Simulation summary

With HSE12s, we obtain for a thin (110)-oriented layer of Ti₂TaBi (ca. 12 Å thick, outermost bismuth exchanged for antimony) a N(E) within ~0.2 eV of E_F of 0.584 states/eV per atom.

Calculations on Ge replacing In (site 1 of 2) in tetragonal Pd₁₂In₃Sn [P4/mmm, no. 123] (1 out of 6) with r2SCAN yield a length of lattice vector a of 3.999 Å, a c of 15.86 Å, a mean distance between the dopant and its 12 nearest neighbours of 2.775 Å and a volume change per atom of -0.928 %.

Calculations on the (001) surface of ScAgTe2 [P-421m] (4.6 Å film) with HSE06 yield a theoretical E_g of 2.42 eV.

With r2SCAN, we obtain for As replacing S in cubic BeCd₃S₄ [P-43m, no. 215] (1 out of 16) a length of lattice vector a of 5.631 Å, a mean dopant–nearest-neighbour distance of 2.250 Å and a volume change per atom of 0.834 %.

With r2SCAN+D3(BJ), we obtain for Be replacing Se (site 1 of 2) in epsilon-GaSe (1 out of 16) (remark: doubtful) an energy of substitution of 4.33 eV.

Calculations on Ru replacing Ge in Heusler MnCo₂Ge (1 out of 8) with PBEsol yield a N(E) within ~0.4 eV of E_F of 0.566 states/eV per atom, an electron spin polarization in an energy window around E_F of 23.18 %, a total spin magnetic moment of the cell of 43.07 μB and a maximum spin magnetic moment on a single atom of 3.013 μB.

With HSEsol, we obtain for Pb substituting for Al (site 1 of 3) in Ag4Al3 [I4mm] (1 in 15) a N(E) within ~0.4 eV of E_F of 0.289 states/eV per atom.

Calculations on the (101) surface of PtSi [I4/mcm] (8.0 Å film) with LDA (remark: doubtful: it includes the strain energy of another functional's geometry) yield a surface energy γ of 1.68 J/m².

Calculations on monoclinic Hf₄SSeTe₆ [Pm, no. 6] with SevenNet-0+D3(BJ) (machine-learned potential) yield a G_Hill of 14.83 GPa, a polycrystalline Young's modulus (Hill) of 39.73 GPa and a Poisson's ratio (Hill) of 0.340.

With rVV10, we obtain for Zn replacing Ta (site 2 of 2) in 4Hb-TaS₂ [P6₃/mmc, no. 194] (1 out of 12) an energy of substitution of 3.33 eV.

Calculations on K4In4AsP3 [P1] with PBEsol (remark: doubtful: it relaxed to a cell whose proportions differ from the given one's by over 8%) yield a harmonic mean of the directional hole effective masses of 0.882 m_0, a frequency of the highest optical mode at Γ in the computed cell of 273.0 cm^-1 and a formation energy referenced to the C2/m phases of KInP and KInAs of 1.244 meV per atom.

With HSE06, we obtain for Sb replacing As in monoclinic RuAsP [P2/m, no. 10] (1 out of 8) (remark: doubtful: it includes the strain energy of another functional's geometry) an energy of substitution of 1.00 eV.